At the DFT-HSE06 level, a Ga-site vacancy close to the interface of SiO$_2$ on the polar Al$_{0.25}$Ga$_{0.75}$N faces (in Al$_{0.25}$Ga$_{0.75}$N, 3.9 Å from interface 2 (Al$_{0.25}$Ga$_{0.75}$N (000$\bar{1}$), N face, against SiO$_2$), 4 N neighbours) (remark: one site in one model; this method missed its lab check) shows an isotropic part of the 14N hyperfine tensor at the atom with the largest spin, charge state -2 of 36.8 MHz. At the DFT-HSE06 level, a Ga dangling bond (backed by three N) with added NH2 near the interface of HfO2 on GaN(0001) (0.7 Å into the GaN from its (0001) gallium-face interface with HfO$_2$ (interface 1)) (remark: one site in one model; its depth differs with its charge; this method missed its lab check) shows an isotropic part of the 14N hyperfine tensor at the atom with the largest spin, charge state +1 of 39.9 MHz. At the DFT-HSE06 level, the N_O substitutional defect near the SiO$_2$/GaN interface, polar-face model (1.2 Å from the N-face GaN (000$\bar{1}$) interface (interface 2) into the amorphous SiO$_2$, bonded to 2 Si) (remark: one site in one model; this method missed its lab check) shows an isotropic part of the 14N hyperfine tensor at the atom with the largest spin, charge state +2 of 31.2 MHz. According to DFT-HSE06, the V_GaH_3 complex near the Al$_2$SiO$_5$/GaN(0001) interface (3.5 Å into the GaN from its (0001) gallium-face interface with Al$_2$SiO$_5$ (interface 1)) (remark: one site in one model; its depth differs with its charge; this method missed its lab check) has an isotropic part of the 14N hyperfine tensor at the atom with the largest spin, charge state +3 of 30.0 MHz.